Computed values

Within HSE06 on r2SCAN geometries, an O atom (bonded to 2 Ga and 2 Zn; 3.20 Å from the defect) at an O vacancy (charge 0; the missing O was bonded to 2 In, 1 Ga and 1 Zn; nearest metals Zn at 1.5 Å, In at 1.9 Å, Ga at 2.1 Å, In at 3.0 Å and Ga at 3.6 Å) in amorphous phase of InGaZnO4 (3 K/ps quench) (remark: such values missed their lab check; a learned potential made the glass; includes a lasting rearrangement of the glass) is found to have a ¹⁷O QCC (C_Q) of 3.26 MHz.